compound & symmetry & theory & remark & electron effective mass [electron masses] \\
\hline
AlGa$_3$As$_2$Sb$_2$ & No. 25 & r²SCAN+rVV10 & - & 0.13 \\
SrZnAs & C2/m & r²SCAN+SOC & - & 0.43 \\
rubidium palladium hydride Rb$_2$PdH$_6$ & No. 225 & LDA & - & 0.68 \\
rubidium cadmium phosphide RbCdP & No. 129 & r²SCAN & - & 0.19 \\
Cd3ZnTeS3 & Pmm2 & r²SCAN & - & 0.14 \\
GdHBr$_2$ & No. 194 & r²SCAN+D3(BJ) & doubtful & 9.09 \\
Zn$_4$CdSeTe$_4$ & No. 160 & TASK & - & 0.18 \\
potassium gold chloride K$_4$AuCl$_3$ & No. 221 & GGA-PBEsol & - & 0.63 \\